Ti(CH3)2(ads) → Ti(CH2)(CH3)(ads) + H(ads) on TiSi(210) (Si termination, b < c < a setting); RPBE//rev-vdW-DF2; activation energy from the adsorbed reactant: 1.13 eV